Calculated properties

Al₃CuO₆ [C2, monoclinic], (101̄) facet; r²SCAN+U; ionization potential (IP): 6.42 eV
Cr₄K₂O₁₃ [P2₁/c, monoclinic], (101) facet, spin-unpolarized; r2SCAN meta-GGA; ionization potential (IP): 7.81 eV
ordered In₀.₂₅Al₀.₇₅P [Pmc2₁, orthorhombic], (230) facet; r2SCAN meta-GGA; ionization potential (IP): 5.92 eV
wurtzite-stannite CdCu₂SiS₄, (010) facet; r2SCAN meta-GGA; ionization potential (IP): 5.29 eV